Calculated properties

[HSE06 on r2SCAN geometries] a-GaZnO (Ga:Zn = 1:1), Ga atom (bonded to 4 O; 2.76 Å from the defect) at interstitial H (charge -1; as a hydroxyl; nearest metals Ga at 2.4 Å, Zn at 2.4 Å, Ga at 2.7 Å, Ga at 2.8 Å and Ga at 2.8 Å) (remark: such values missed their lab check; a learned potential made the glass; metals trap two of the electrons, and in HSE06 such forms are almost never as stable as charge +1; includes a lasting rearrangement of the glass): gallium-71 quadrupolar coupling C_Q = 17.4 MHz
[LAK + defect scattering theory] HfSi (space group Pnma), off-center Cl on the Si site (remark: not checked against measurements; only the initial slope, as a whole at.% may add far less; spin-orbit coupling would change it): average residual resistivity per at.% over crystal directions, dilute limit = 38.1 μΩ cm per at.%
[binary-encounter-Bethe (BEB) theory on Hartree-Fock orbitals with an ωB97M-V threshold] gaseous BCl(NMe3), name: chloro(trimethylamine)boron (remark: not checked against measurements): total EI cross section (50 eV) = 15.1 Å², total EI cross section (70 eV) = 15.9 Å², total EI cross section (100 eV) = 15.3 Å², total EI cross section (200 eV) = 12.0 Å², total EI cross section (500 eV) = 6.95 Å², total EI cross section (1000 eV) = 4.19 Å²
[r2SCAN+rVV10] hydroxylated alpha-phase Al₂O₃ (0001) with 15.3 × 10¹⁴ bridging OH groups per cm², C atom (in C4H12NSi; bonded to 2 H, N and C; one of 2 alike) of the adsorbed product of the step O-H* + SiH2(NEt2)2 → O-SiH2(NEt2)* + HNEt2, at a coverage of 0.73/nm² (remark: the product may have lower forms): shortest C–H bond length = 1.09 angstrom, largest bonded C–H distance = 1.10 angstrom, length of the C–N bond = 1.47 angstrom, carbon–carbon bond length = 1.52 angstrom, z coordinate relative to the highest non-hydrogen atom of the slab without adsorbate = 3.1 angstrom
[harmonic transition-state theory on RPBE//rev-vdW-DF2] bond scission of adsorbed CCHCHCHCHCC that gives CCHCHCCHCC* and H* on ruthenium (101̄5): 200 °C forward rate constant, log10(k/s⁻¹) = 5.1, 300 °C forward rate constant, log10(k/s⁻¹) = 6.6, 400 °C forward rate constant, log10(k/s⁻¹) = 7.7, log₁₀(k_−1/s⁻¹), reverse step, per site with θ = 1 for each reacting adsorbate, T = 300 °C = 4.5
[PBEsol ΔSCF on r2SCAN+rVV10 geometries] bare Rh(111), surface Rh atom (bonded to 9 Rh, and to C and Al of the adsorbate; 0.2 Å above the adsorbate-free surface's top heavy atom) beside intact adsorbed AlMe2Cl, coverage 1.01 per nm² (remark: its lab check passed, but had no case like this; partly dissociated, with a bond stretched by over 18%; at best metastable, as a reacted form is lower): Rh 3d5/2 core-level binding energy relative to EF (calibrated against one experimental peak) = 307.12 eV, Rh 3d5/2 core-level shift with respect to the substrate line = -0.09 eV
[rev-vdW-DF2] H-terminated Ge(110) (apart from the reaction site), band of the antisymmetric Ge-H stretch of GeH3 bonded to Ge (2 modes per cell) at the reacting site after the step GeH4(g) → GeH3* + H* (at two bonded surface atoms (bare Ge and bare Ge)), lateral cell size 1.4 nm² (remark: the product may have lower forms): intensity-weighted average harmonic wavenumber = 2058 1/cm
[HSE06] low quartz (SiO₂), interstitial Fe atom, energetically preferred configuration in each charge state (remark: the supercell may bias an open shell's anisotropy; not checked against measurements): Fermi level above EV at which the stable charge state changes between +2 and +1, for a hydrostatic volume change of -1.5% = 3.685 eV, Fermi level above EV at which the stable charge state changes between +2 and +1, for a hydrostatic volume change of +1.5% = 3.622 eV, (+2/+1) charge transition level above the VBM at -2% biaxial strain in the (001) plane = 3.698 eV, (+2/+1) charge transition level above the VBM at +2% biaxial strain in the (001) plane = 3.587 eV, CTL (+2/+1) from the valence band edge at -1% strain, [100] uniaxial loading, most favourable orientation = 3.686 eV, CTL (+2/+1) from the valence band edge at +1% strain, [100] uniaxial loading, most favourable orientation = 3.631 eV
[r2SCAN] amorphous InGaZnO4 (cooled at 270 K/ps), Ga atom (bonded to 4 O; 3.13 Å from the defect) at interstitial H (charge +1; as a hydroxyl; nearest metals Ga at 2.4 Å, In at 2.6 Å, In at 2.8 Å, Zn at 2.9 Å and Ga at 3.1 Å) (remark: such values missed their lab check; a learned potential made the glass): gallium-71 quadrupolar coupling C_Q = 28.8 MHz, quadrupole asymmetry parameter η = 0.47
[r2SCAN] strontium-doped HfO₂, monoclinic P21/c polymorph, 3.12% cation-site substitution, 1.56% of O sites vacant as compensation, Hf₃₁SrO₆₃ SQS supercell, one configuration, matched to the polar phase's (111) plane at -2% biaxial strain, own lowest-energy orientation (remark: not checked against measurements; the monoclinic phase is strongly distorted): mean static k value at fixed strain = 21.3, static permittivity normal to the film at fixed strain, with its long axis at about 55° to the film's normal, its twofold axis at about 55° to the film's normal and the normal within its acute angle = 20.9, ε∞ (mean) = 4.49, lowest principal clamped static permittivity ε^S = 15.3, intermediate principal clamped static permittivity ε^S = 21.0, highest principal static relative permittivity at constant strain = 27.5
[transition-state theory on rev-vdW-DF2//r2SCAN+rVV10] clean (100)-oriented TiN surface, reaction [C5H7O2]* + Mo(NMe2)4 → NMe2* + [C5H7O2]Mo(NMe2)3* (Mo(NMe2)4 = tetrakis(dimethylamido)molybdenum) at a full inhibitor layer of acetylacetone (enol) (bound by Hacac → C5H7O2* + ½ H2; 3.4 per nm²), less one molecule per cell,, 1.78 nm² slab cell, gas phase at 10 Pa (remark: not checked against measurements; an unconfirmed saddle; other bonds change too; with estimated vibrations): Arrhenius Ea of the reaction from the adsorbed state at 250 °C = 2.54 eV, log10 of the surface reaction rate constant relative to the adsorbed state, k in s⁻¹, T = 250 °C = -16.4, log10 of the reverse rate constant in s⁻¹ at 250 °C = -2.2, log₁₀ of the forward reaction rate per surface site (s⁻¹) at 250 °C, back reaction ignored = -27.6
[r2SCAN] Al₂Pt (space group Fm3̄m), interstitial N atom: ΔV_rel, 192-site supercell = 7.2 Å^3, minimum interatomic distance between the defect atom and Al = 2.00 angstrom, Bader net charge of the nitrogen atom forming the defect = -2.22 e
[PBE0-D3(BJ)/SMD//B3LYP-D4] aqueous Si–N hydrolysis of the SiF₃-NHSiH₃ cluster model of SiN_x with water as the attacking species, associative pathway in pure water, 3 extra explicit H2O (remark: this method missed its lab check): ΔG of the product complex vs. separated reactants (25 °C) = -45.2 kJ/mol
[LAK] N substituting for O in a stack of amorphous Ta₂O₅ sandwiched between TiN(001) electrodes, with 5.2 nm⁻² of excess O, 2.0 Å from the outermost atomic plane of the electrode at interface 1, coordinated by 1 Ta and 1 Ti, 8.6×10¹³ cm⁻² (remark: one site in one model): number of electrons the electrode gains from the defect, from Bader analysis = -0.21, Q_Bader(N) = -1.35 e
[ωB97M-V//PBE0-D3(BJ)] gas-phase reaction BHF2 → BF2 + H (remark: not checked against measurements): DH_298 (bond dissociation enthalpy) = 458.3 kJ/mol, ΔG (298 K, 1 bar) = 424 kJ/mol, ΔG (500 K, 1 bar) = 399 kJ/mol, ΔG (700 K, 1 bar) = 374 kJ/mol
[ωB97X-D3(BJ)] gaseous RuH(Si(OSiH3)3)(C2H5)Cp(CO): permanent electric dipole moment (μ) = 3.62 D
[r2SCAN with HSE06 band edges] MgO, Pb atom occupying a Mg lattice site, under the most favourable growth conditions for the dopant, Δμ_Pb = 0 eV and Δμ_Mg = -3.45 eV relative to the elemental phases (remark: not checked against measurements): ΔEf(q = +1) with the Fermi energy at the VBM = 0.92 eV, ΔEf(q = 0) with the Fermi energy at the VBM = 4.07 eV, formation energy for EF in the middle of the band gap = 4.07 eV
[ωB97M-V//ωB97X-D3(BJ)] e + ZrCl₂(NH₂)₂ → NH₂ + ZrCl₂(NH₂)+ + 2e (dissociative ionization, gas phase) (remark: not checked against measurements): Eth (thermochemical, 0 K) = 11.37 eV
[r2SCAN+rVV10] zinc blende GaN with Mg on 8.33% of the cation sites and Zr on 8.33% of the cation sites, stress-free, one quasi-random Ga40Mg4Zr4N48 cell: effective coordination number of N = 4.0, average bond distance of N to its bonded neighbors = 1.966 angstrom
[rev-vdW-DF2 with HSE06 band edges] zinc-blende BP, Ni atom occupying a B lattice site, each chemical potential set to the energy per atom of the pure element (remark: not checked against measurements): formation energy for EF in the middle of the band gap = 2.71 eV, ground-state defect charge for EF − EV = Eg/2 = 0.00 e
[optB88-vdW//rev-vdW-DF2] C₂H₂_ad → 2 CH_ad on W(110) (remark: not checked against measurements): reaction energy for separately adsorbed reactants and products = -0.21 eV
[PBEsol ΔSCF on r2SCAN+rVV10 geometries] Mo(110)-(2×1) with 0.5 ML of O in threefold hollow sites, C atom (bonded to 2 O and C) of intact adsorbed EtCOOH, at a coverage of 0.89/nm² (remark: its lab check passed, but had no case like this): C 1s core-level binding energy relative to EF (calibrated against one experimental peak) = 287.48 eV
[r2SCAN] near-interfacial V_O in an amorphous HfO₂/InGaZn₄O₇ bilayer, both layers amorphous, 4.0 Å deep in a-InGaZn₄O₇ from interface 1, bonded to 1 In and 3 Zn, for EF at the valence band edge of a-InGaZn₄O₇ and O₂ molecules as the reservoir (remark: one site in one model; not checked against measurements): formation energy (q = +1) = 2.58 eV
[ωB97M-V/C-PCM//B3LYP-D4] the aqueous oxidation of the Si-Ge bond of Si(OH)3-GeH3 (a cluster model of SiGe) by peracetic acid, 3 further explicit waters, etchant at 1 mol/L, multistep oxidation (remark: this method missed its lab check; in ωB97M-V/SMD it lies below a neighboring minimum, so is no barrier from that side): ΔG‡(TS2, H transfer) measured from the separated reactants at 25 °C = 64.3 kJ/mol
[r2SCAN+rVV10] hydrogenated amorphous silicon carbon nitride (SiCN:H) with 21 at.% H (model composition Si₄₆N₃₂C₂₆H₂₈), reaction Si-N + HF → Si-F + H-N of one molecule with one Si-N bond, at one 1.73 Å bond picked as typical, with the attacked Si bonded to 2 N and 2 C, and the leaving N to 3 Si at angles of 121° and 122° to the bond, at the transition state (remark: the glass is a bond-switching model; the highest of 2 saddles; the attacked bond doesn't fully break): Si–N distance for the scissile bond (attacked to departing atom) = 1.83 angstrom, d(Si–F) between the attacked atom and the F from the molecule = 2.22 angstrom, distance between the attacking molecule's fluorine and the transferring hydrogen = 1.83 angstrom, N(leaving)–H(transferred) distance = 1.04 angstrom
[LAK] hexagonal close-packed Pb, crystal structure from r2SCAN: mean Fermi velocity vF = 13.5 ×10⁵ m/s
[rev-vdW-DF2 on r2SCAN+rVV10 geometries] hydrogenated amorphous silicon nitride (SiN:H) with 20% H (modelled as Si44N62H26), one N2 molecule, at one cell's lowest site, centred 2.1 Å from the nearest atom of the undisturbed glass, closest contact N to H 1.99 Å (remark: not checked against measurements; the glass is a bond-switching model; for the intact gas, which may also react with the glass): E(host + dissolved gas) − E(host) − E(free gas) = 0.41 eV
[PBEsol] Si(100)-2×1 saturated with one NH₂ and one H per dimer (NH₂ groups aligned on one side of the row), band of the wag of NH2 bonded to Si (mixed with the Si-N stretch of NH2 bonded to Si; 3 modes per cell) at the reacting site before the step N-H* + SiMe3(NMe2) → N-SiMe3* + HNMe2, lateral cell size 1.2 nm² (remark: less sure, as it couples to atoms that were held): intensity-weighted average harmonic wavenumber = 516 1/cm
[ωB97M-V//ωB97X-D3(BJ)] gas-phase dissociative electron attachment e⁻ + InMe(NHMe) → InMe⁻ + NHMe (remark: not checked against measurements): Eth (thermochemical, 0 K) = 1.20 eV
[r2SCAN-D4//ωB97X-D3(BJ)] cleavage of the GaF–Cl bond in gas-phase GaFCl (remark: not checked against measurements): BDE at 0 K = 2.08 eV
[r2SCAN on HSE06 geometries] m-ZrO₂, interstitial C atom, charge +3, spin 1/2, about C1 symmetry, nucleus: O with 1 C at 1.39 Å and 3 Zr at 2.26 to 2.32 Å, 1.39 Å from the atom with the most spin (remark: this charge is never the stable one): ¹⁷O CQ = -7.57 MHz, spin density integrated over the atom's Voronoi cell = 0.071 electrons
[optB86b-vdW] antiparallel PtS₂/H-MoTe₂ heterobilayer with AbA BaC stacking (PtS₂ on top), site order bottom to top, uppercase = anion, coherently strained layers (remark: not checked against measurements): valence-band maximum (VBM) vs. vacuum above the slab = -5.399 eV, E_CBM − E_vac (top side) = -4.774 eV